Computed values

Fm-3m NdN (100) covered by R3m GeTe (11-20) was studied in r²SCAN+rVV10, where its W_sep equals 0.833 J m⁻², its smallest cross-interface atomic separation equals 1.85 angstrom and its interface dipole (ID) equals 1.71 eV.